Simulation summary

Q: What does r2SCAN ΔSCF on r2SCAN+rVV10 geometries give for an N atom (in C11H24HfN3; bonded to H, 2 C and Hf; donating an H bond to O) of reacted HfCp(NMe2)3 (turned into C11H24HfN3 (with H from the slab, on Hf and O)) on hydroxylated monoclinic HfO2(001), with 7.6 bridging OH per nm² (coverage 0.95 per nm²) (remark: not checked against measurements; other products may be lower)?
A: The core-level N 1s binding-energy shift relative to N bonded to 2 C and Hf in gaseous HfCp(NMe2)3, a mean over 3 such atoms is 2.06 eV, the initial-state N 1s chemical shift relative to N bonded to 2 C and Hf in gaseous HfCp(NMe2)3, averaged over 3 such sites is 2.69 eV and the final-state (screening) part of the N 1s shift relative to N bonded to 2 C and Hf in gaseous HfCp(NMe2)3, a mean over 3 such atoms is -0.63 eV.